Computed values

Compound, System, Method, Height of its centre of mass above the sheet's mid-plane [Å], in-plane separation between the molecular center of mass (COM) and the center of the defect [angstrom], Acute angle between the line from the molecule's S to the mean of its H and the sheet's normal [degrees], Atoms-in-molecules (AIM) net charge of the molecule [e], Shortest distance from the molecule's H to the sheet's H [angstrom], Shortest S(molecule)–H(sheet) distance [angstrom]
one H2S molecule on an unsupported monolayer of h-BN perforated by an 16-atom pore with the four-ring pyrene geometry and 10 singly H-capped rim atoms, "in the vdW physisorption well on the side called upper, the two sides of the relaxed defect not being equivalent", r²SCAN+rVV10, 0.22, 0.80, 57, 0.03, 2.70, 2.86